With rMS-RPBEl, we obtain for hexagonal Y2Ag (P-62m, No. 189) (remark: doubtful: it includes the strain energy of another functional's geometry) a formation energy of -0.22 eV/atom.